{"compound": "alpha-Ga2O3", "space_group": "R-3c", "system": "interstitial F, charge -1, no free-carrier scattering, averaged over directions", "method": "HSE06 (partly with r²SCAN force constants) + T-matrix and Boltzmann transport", "remark": "the same calculation in r2SCAN missed its lab check on dopants that give free carriers; the defect's scattering is probably a little low", "threshold defect concentration (lowering the lattice thermal conductivity at 300 K by 10%) [cm⁻³]": 1.6e+20}
{"compound": "beta-Si3N4", "space_group": "P63/m", "system": "interstitial Zn, neutral, averaged over directions", "method": "PBEsol (partly with r²SCAN force constants) + T-matrix and Boltzmann transport", "remark": "the same calculation in r2SCAN missed its lab check; this method makes the pure crystal's conductivity far too high; a defect's relative effect may be much too large; rough, as an atom is too loosely held to be harmonic", "threshold defect concentration (lowering the lattice thermal conductivity at 300 K by 10%) [cm⁻³]": 1.1e+19, "threshold defect concentration (lowering the lattice thermal conductivity at 300 K by 50%) [cm⁻³]": 1.6e+20}